First-principles data

Q: What does MACE-MPA-0 (machine-learned potential) give for Ba5Hf4O13 in #139 (remark: without LO-TO splitting)?
A: The highest Γ-point phonon frequency is 716 cm⁻¹.

Task: estimate the MACE-MPA-0 (machine-learned potential) result for pseudobrookite-type O5Sc2Ti (remark: without LO-TO splitting).
Answer: highest Γ-point phonon frequency 752 cm⁻¹

Task: estimate the PET-OMat-S (machine-learned potential) result for AuGaZr in #194 (remark: without LO-TO splitting).
Answer: highest Γ-point phonon frequency 215 cm⁻¹

Task: estimate the LDA result for BiKNaRb in #186 (remark: without LO-TO splitting).
Answer: highest Γ-point phonon frequency 147 cm⁻¹